Calculated properties

| crystal | space group | case | method | bulk modulus [GPa] |
|---|---|---|---|---|
| In2Ga2PSb3 | P-4m2, no. 115 | - | PBEsol | 52 |
| CdHg2Zn2S5 | R3m, no. 160 | - | Stillinger-Weber (force field) | 81 |
| As4SO7 | P-1, no. 2 | - | SevenNet-0+D3(BJ) (machine-learned potential) | 10 |
| Ba3CrN3 | Cmcm | - | MACE-MPA-0 (machine-learned potential) | 46 |
| Ca4N2BrI | R-3m | - | PBEsol | 58 |
| Ga3AlBP5 | R3m, no. 160 | - | PBEsol | 93 |
| NbCu2 | I4/mmm | on the lattice of MoCu2 | r2SCAN | 220 |
| Mn2B3 | P6_3/mmc, no. 194 | - | HSE06 | 322 |
| Ba3Sc2Bi4 | C2/m, no. 12 | - | PET-MAD-S 1.6+D3(BJ) (machine-learned potential) | 23 |
| WC-type ZrSe | - | - | PBEsol | 131 |
| Ba4NiAu | C2/m, no. 12 | - | MACE-MPA-0 (machine-learned potential) | 11 |
| Ta2IrCo3Ni2 | Cmmm, no. 65 | - | r2SCAN | 259 |
| Mg2NiCd | Fm-3m, no. 225 | - | MACE-MPA-0 (machine-learned potential) | 66 |
| Ti2Rh2ZnGa | C2/m | - | MACE-MPA-0 (machine-learned potential) | 160 |
| CsHgTlCl6 | P312, no. 149 | - | PET-MAD-S 1.6 (machine-learned potential) | 15 |
| Ba3HfSnO7 | I4mm, no. 107 | - | MACE-MPA-0 (machine-learned potential) | 118 |
| Zr4MoGe3 | I4/mcm, no. 140 | - | r2SCAN | 148 |
| Sr2RhPt3Si4 | P-4m2, no. 115 | - | PBEsol | 131 |
| PbBiAsSe5 | P-1, no. 2 | - | PBEsol | 29 |
| Pd5Pt | P-62m, no. 189 | in the Pd5Ni lattice | PBEsol | 272 |
| KLu2NbO6 | P21/c | - | MACE-MPA-0 (machine-learned potential) | 96 |
| CuCoBr2I2 | P1, no. 1 | - | r2SCAN | 9 |
| CsAlTe2 | C2/c | - | SevenNet-l3i5 (machine-learned potential) | 8 |
| Al6PAs2Sb3 | Cm | - | PET-MAD-S 1.6 (machine-learned potential) | 60 |
| Y5CSe4 | I4/m, no. 87 | - | r2SCAN | 82 |
| In6GaN7 | R3 | - | SevenNet-l3i5+D3(BJ) (machine-learned potential) | 137 |
| Ba2SrSn3O9 | Cmmm, no. 65 | - | SevenNet-l3i5 (machine-learned potential) | 140 |
| Cu3SbTe4 | Pmm2 | Aem2 order | PET-OMat-S (machine-learned potential) | 48 |
| AgNa2AsS4 | Pmn2_1, no. 31 | - | MACE-MPA-0 (machine-learned potential) | 22 |
| W6Cu7 | R-3m, no. 166 | - | EAM (force field) | 210 |
| Ca2IrZnO6 | R3 | - | MACE-MPA-0 (machine-learned potential) | 103 |
| Mg2SnCdSe4 | C2/m, no. 12 | - | PET-OMat-S+D3(BJ) (machine-learned potential) | 63 |